{"formula": "H-terminated Si(100)-(2×1) (one H per dimer atom)", "case": "band of the antisymmetric deformation of CH3 bonded to Al (4 modes per cell) at the reacting site after the step Si-H* + AlMe3 → Si-AlMe2* + CH4, 1.2 nm² supercell", "xc": "PBEsol", "remark": "the product may have lower forms", "harmonic vibrational frequency (intensity-weighted average) [cm-1]": 1362}